Within vdW-DF2, SOCl$_2$(ads) on clean Ru(0001) (coverage 0.99 per nm², reacted: split into SO (on Ru) and 2 × Cl (on Ru), 2 S-Cl bonds opened) (remark: the same calculation in r2SCAN+rVV10 missed its lab check) is found to have a reactive adsorption energy E$_{ads}$ vs. gas-phase adsorbate (more negative = stronger binding) of -5.44 eV.